First-principles data

According to vdW-DF3-opt2, alpha-WB in I41/amd, #141 has a stiffness matrix element C33 of 587 GPa, a stiffness matrix element C44 of 225 GPa and a stiffness matrix element C66 of 255 GPa.

At the vdW-DF-cx level, scheelite HfGeO4 shows a stiffness matrix element C33 of 346 GPa, a stiffness matrix element C44 of 81.5 GPa and a stiffness matrix element C66 of 100 GPa.